Na2PrIO6 (P2_1/c) was studied in r2SCAN meta-GGA, where its energy of formation equals -1.80 eV per atom. Within HSE06 hybrid DFT, MgMoN2 (P63/mmc) is found to have an energy of formation of -0.94 eV per atom. FeF4 (C2/c) was studied in r2SCAN+U, where its shear modulus equals 11 GPa and its Young's modulus equals 28 GPa. Au2Al3 (P-3m1) was studied in G₀W₀@r2SCAN, where its lifetime of electrons at 2 eV by G0W0 equals 13.8 fs, its inelastic mean free path of electrons at 2 eV by G0W0 equals 13.2 nm, its inelastic mean free path of electrons at 5 eV by G0W0 equals 2.4 nm, its lifetime of holes at 2 eV by G0W0 equals 13.8 fs and its inelastic mean free path of holes at 2 eV by G0W0 equals 14.4 nm. Within Boltzmann equation in PET-MAD, on a structure that the potential relaxed and DFT didn't, Cs2TlBi (Ibca) (temperature: 300) is found to have a mean width of the phonons, as a share of their frequency, at 300 K by the Boltzmann equation in a learned potential of 5.63 %. Within r2SCAN meta-GGA, NaBiTeO6 (P312) is found to have a density of 5.95 g/cm³, an energy above competing phases of 85 meV/atom and a cohesive energy of 3.69 eV/atom. Within GGA-PBEsol, the (112) face of Ba4ScO4 (I4/m) is found to have a work function of 2.29 eV. The (110) face of Pt3Ga7 (Im-3m) was studied in r2SCAN meta-GGA, where its surface energy equals 1.12 J/m². Within r2SCAN+U, Cr2TiO5 (C2/c) is found to have a largest atomic moment of 2.36 μB, a magnetisation of 0.00 T and a lead of parallel spins over the best other order of -23 meV per magnetic atom. GaSn2Ge2 (I-4) was studied in r2SCAN+rVV10, where its bulk modulus equals 66 GPa. Ca3MgPd2Ag (Cmcm) was studied in r2SCAN meta-GGA, where its density equals 4.61 g/cm³, its energy above competing phases equals 14 meV/atom, its cohesive energy equals 3.26 eV/atom and its states at Fermi level equals 0.48 per eV per atom. WC-type tantalum arsenide was studied in r2SCAN+rVV10, where its ratio of the second-greatest to the greatest of the three principal plasma energies equals 0.72, its share of sunlight that a flat surface absorbs equals 51 %, its transmittance of daylight through a film 10 nm thick equals 21 %, its plasmonic quality −ε1/ε2 at 633 nm equals 0.00, its reflectance at 633 nm equals 51 % and its contrast of the reflectance between polarisations at 633 nm equals 6 points. Ge4S5 (P-3m1) was studied in GGA-PBEsol, where its density equals 4.38 g/cm³, its energy above competing phases equals 39 meV/atom and its states at Fermi level equals 0.28 per eV per atom. The (101) face of GeClF (Pnma) was studied in r2SCAN+D4, where its ionization potential equals 6.88 eV. Pb3MoO6 (P-1) (gap: HSE06, wavelength: 193, period: 100, width: 30, height: 150) was studied in r2SCAN with the gap of HSE06, with independent particles, where its film's refractive index n at 193 nm equals 2.18 and its film's extinction coefficient k at 193 nm equals 1.31. NaCoAs (P4/nmm) was studied in r2SCAN meta-GGA, where its energy of formation equals -0.33 eV per atom.